Simulation summary

r2SCAN+rVV10 with HSE06 band edges run on trigonal lanthanum oxide (01-11)/Th2N2Te (101) interface finished: valence offset (film less substrate) = -2.65 eV, conduction offset (film less substrate) = 0.580 eV